crystal & system & functional & remark & bond dissociation energy at 0 K [eV] \\
\hline
gas-phase dissociation TiCpBr → TiCp + Br & - & ωB97M-V//ωB97X-D3(BJ) & not checked against measurements; a ground state's spin is unsure & 4.85 \\
bond scission in a free W(PF$_3$)$_2$ molecule to form W(PF$_3$) and PF$_3$ & - & B2GP-PLYP-D3(BJ)//ωB97X-D3(BJ) & not checked against measurements; a ground state's spin is unsure & 2.04 \\
the gas-phase dissociation AlMe3(py) → AlMe2(py) + CH3 & py: pyridine & ωB97M-V//ωB97X-D3(BJ) & not checked against measurements & 3.14 \\
reaction CoCl$_2$(PH$_3$)(g) → CoCl(PH$_3$)(g) + Cl(g) & - & PBE0-D3(BJ)//ωB97X-D3(BJ) & not checked against measurements & 3.45 \\
gas-phase dissociation PH2(NHtBu) → PH2 + NHtBu & - & r²SCAN-D4//ωB97X-D3(BJ) & not checked against measurements & 2.76 \\
gas-phase dissociation HfCl4(OMe2) → HfCl4 + Me2O & - & ωB97M-V//ωB97X-D3(BJ) & not checked against measurements & 0.78 \\
the gas-phase dissociation PH2(SiMe3) → PH(SiMe3) + H & - & r²SCAN-D4//ωB97X-D3(BJ) & not checked against measurements & 3.35 \\
bond scission in a free AlCl2(OCH2CF3) molecule to form AlCl2 and OCH2CF3 & - & r²SCAN-D4//ωB97X-D3(BJ) & not checked against measurements & 4.78 \\
the gas-phase dissociation Sn(hmds)2 → Sn(hmds) + hmds & hmds: bis(trimethylsilyl)amido & B2GP-PLYP-D3(BJ)//ωB97X-D3(BJ) & not checked against measurements & 3.53 \\
gas-phase dissociation GaH3(PMe3) → GaH2(PMe3) + H & - & r²SCAN-D4//ωB97X-D3(BJ) & not checked against measurements & 3.32 \\
reaction HSO$_2$(g) → SO$_2$(g) + H(g) & - & PBE0-D3(BJ)//ωB97X-D3(BJ) & not checked against measurements & 0.94 \\
reaction NiO(OH)(g) → Ni(OH)(g) + O(g) & - & CCSD(T)//ωB97X-D3(BJ) & not checked against measurements; spin-contaminated & 3.92 \\
gas-phase dissociation SiH(NEt2) → Si(NEt2) + H & - & ωB97M-V//ωB97X-D3(BJ) & not checked against measurements & 3.27 \\
gas-phase dissociation MgCp2 → MgCp + Cp & - & r²SCAN-D4//ωB97X-D3(BJ) & not checked against measurements & 3.31 \\
the gas-phase dissociation GeCl2Br2 → GeClBr2 + Cl & - & B2GP-PLYP-D3(BJ)//ωB97X-D3(BJ) & not checked against measurements & 3.66 \\
reaction SnHBr(g) → SnBr(g) + H(g) & - & B2GP-PLYP-D3(BJ)//ωB97X-D3(BJ) & not checked against measurements & 2.40 \\